formula  symmetry  method  result
C4H5AgN4O3  P21  r2SCAN+rVV10  exfoliation energy 51.3 meV/Å^2; exfoliation energy 66 meV per atom; interlayer binding energy without relaxation of the isolated layer 65.1 meV/Å^2; electrostatic potential step across the monolayer 1.70 eV
AcZnI  P-3m1  r2SCAN+rVV10  exfoliation energy 12.4 meV/Å^2; exfoliation energy 37 meV per atom; monolayer ionization energy 4.19 eV
ZnHPO₄·H₂O  P-1, #2  r2SCAN+rVV10  exfoliation energy 46.0 meV/Å^2; exfoliation energy 37 meV per atom; interlayer binding energy without relaxation of the isolated layer 63.9 meV/Å^2; monolayer ionization energy 6.05 eV
Ta₃TeI₃Br₄  P3m1, #156  r2SCAN+rVV10  exfoliation energy 15.3 meV/Å^2; exfoliation energy 66 meV per atom; exfoliation energy from a more stable stacking 15.6 meV/Å^2